elementary step WOCl$_4$* → WOCl$_3$* + Cl* on the Si termination of tetragonal WSi$_2$(112) at 18.5 nm⁻² W precoverage, surface cell area 1.24 nm² by harmonic transition-state theory on RPBE//rev-vdW-DF2 (remark: the layer is metastable; may be too fast, as any rise to the separated fragments isn't counted; further bonds break past the saddle) -> log10 of the reactive uptake coefficient per gas-surface collision at T = 300 °C 0.0
the reaction CH3CH2OH* → CH2CH2OH* + H* on Ru(0001) precovered with 1.9 (Cp) per nm², 1.59 nm² cell by harmonic transition-state theory on r²SCAN+rVV10//rev-vdW-DF2 (remark: the same calculation in rev-vdW-DF2 missed its lab check on clean surfaces' barriers; any barrier to entering the layer is left out) -> log10 of the probability of reaction per impinging gas molecule at 300 °C, provided the layer does not block it -2.4
dissociation of adsorbed (CH$_3$)$_3$CNH$_2$ into adsorbed CH$_3$C(CH$_2$)(CH$_3$)NH$_2$ and H on Rh(111) with 1.9 preadsorbed Cp ligands per nm², surface cell area 1.57 nm² by harmonic transition-state theory on RPBE//rev-vdW-DF2 (remark: any barrier to entering the layer is left out; may be too fast, as any rise to the separated fragments isn't counted) -> log10 of the probability of reaction per impinging gas molecule at 300 °C, provided the layer does not block it -14.7
reaction Mo((CH3)3CN)2(N(CH3)2)2* → Mo(CH3C(CH2)(CH3)N)((CH3)3CN)(N(CH3)2)2* + H* on Mo(321) precovered with 1.8 (CH3)3CN per nm², surface cell area 1.67 nm² by harmonic transition-state theory on rev-vdW-DF2 (remark: this method missed its lab check on clean surfaces' barriers; may be too fast, as any rise to the separated fragments isn't counted) -> log10 of the probability of reaction per impinging gas molecule at 300 °C, provided the layer does not block it 0.0